Calculated properties

Q: What does RPBE give for a near-interface Ga dangling bond backed by three As, HfO2 on GaAs(110) (1.0 Å into the GaAs from interface 2, the lower (110) face of GaAs against HfO2, total charge 0, reaction: Ga• + NH3 → Ga-NH2 + H) (remark: one path at one site in one model; the released atom ends up bonded, not free; not checked against measurements)?
A: The transition-state energy relative to the isolated neutral dangling bond and gas-phase NH3 is 1.96 eV and the final-state energy relative to the isolated neutral dangling bond and gas-phase NH3 is 1.20 eV.

Q: What does LC-ωPBE give for a Si dangling bond (backed by three Si, a centre of the Pb family) near the interface of SiO2/Si(110) (0.9 Å into the Si from interface 1, total charge 0, reaction: Si• + NH3 → Si-NH2 + H) (remark: one path at one site in one model; the bonds that change differ from those named; the released atom ends up bonded, not free; not checked against measurements)?
A: The transition-state energy relative to the isolated neutral dangling bond and gas-phase NH3 is 1.13 eV.